First-principles data

At the ωB97M-V//ωB97X-D3(BJ) level, the gas-phase ligand exchange Ir(EtCp)(CO)2 + AlH3 → IrH(CO)2 + AlH2(EtCp) shows an Eckart-barrier tunneling enhancement factor at the highest saddle point at 100 °C of 1, an Eckart-barrier tunneling enhancement factor at the highest saddle point at 200 °C of 1, an Eckart-barrier tunneling enhancement factor at the highest saddle point at 300 °C of 1 and an Eckart-barrier tunneling enhancement factor at the highest saddle point at 400 °C of 1. At the ωB97M-V//ωB97X-D3(BJ) level, HfI$_{4}$ + CH$_{3}$SH → Hf(CH$_{3}$S)I$_{3}$ + HI (gas-phase protonolysis) shows an Eckart-barrier tunneling enhancement factor at the highest saddle point at 100 °C of 1.1, an Eckart-barrier tunneling enhancement factor at the highest saddle point at 200 °C of 1.1, an Eckart-barrier tunneling enhancement factor at the highest saddle point at 300 °C of 1.1 and an Eckart-barrier tunneling enhancement factor at the highest saddle point at 400 °C of 1. At the ωB97M-V//ωB97X-D3(BJ) level, the gas-phase protolysis AlFI2 + HI → AlI3 + HF shows an Eckart-barrier tunneling enhancement factor at the highest saddle point at 100 °C of 1, an Eckart-barrier tunneling enhancement factor at the highest saddle point at 200 °C of 1, an Eckart-barrier tunneling enhancement factor at the highest saddle point at 300 °C of 1 and an Eckart-barrier tunneling enhancement factor at the highest saddle point at 400 °C of 1. According to ωB97M-V//ωB97X-D3(BJ), the ligand-exchange reaction SiH$_{2}$(CH$_{2}$CH$_{3}$)(N(CH$_{3}$)$_{2}$) + Zn(C$_{2}$H$_{5}$)$_{2}$ → SiH(CH$_{2}$CH$_{3}$)$_{2}$(N(CH$_{3}$)$_{2}$) + ZnH(C$_{2}$H$_{5}$) in the gas phase has an Eckart-barrier tunneling enhancement factor at the highest saddle point at 100 °C of 1, an Eckart-barrier tunneling enhancement factor at the highest saddle point at 200 °C of 1, an Eckart-barrier tunneling enhancement factor at the highest saddle point at 300 °C of 1 and an Eckart-barrier tunneling enhancement factor at the highest saddle point at 400 °C of 1.